Computed values

1. thermal ALD of Mo on Mo(110) from Mo(PhEt)2, then O3, doses: 10 Pa for 2 s then 100 Pa for 10 s, with 5 s purges, PhEt: ethylbenzene: a mean-field microkinetic model on r2SCAN+rVV10//rev-vdW-DF2 (worse than guessing on published processes) (remark: this model missed its lab check; the model has no sink for the precursor's carbon, so any that stays limits growth; saturation is unsure, as dense layers rebuild the surface; no growth of Mo, with solid MoO2 favoured; that may be false, as this functional puts deposition too far uphill) net Mo loading per cycle at T = 100 °C 0.00 atoms/nm²